1. Ba2P7Cl in P2_1/m: HSE06+SOC conductivity-to-relaxation-time ratio (undoped, most conductive direction, 900 K) 6.1e-05 ×10¹⁸ per Ω m s, undoped σ/τ along the second-best conducting axis at 900 K 1.2e-05 ×10¹⁸ per Ω m s, lowest principal conductivity over scattering time at 900 K without doping 9.2e-06 ×10¹⁸ per Ω m s
2. orthorhombic Ru2Si3: r2SCAN+SOC (remark: The undoped crystal's own electrons and holes change the coefficient by 10 μV/K or more up to 10¹⁸ per cm³ at 900 K, and the second set's often at heavier doping and lower temperature too. Those values hang on the gap, and on giving electrons and holes the same relaxation time. HSE06 gives these bands a gap of 1.08 eV) ratio of electrical conductivity to relaxation time at 300 K without doping 6.3e-06 ×10¹⁸ per Ω m s
3. MoSeS in P-3m1: HSE06+SOC intrinsic c-axis conductivity per unit relaxation time (σ_c/τ) at T = 600 K 2.1e-05 ×10¹⁸ per Ω m s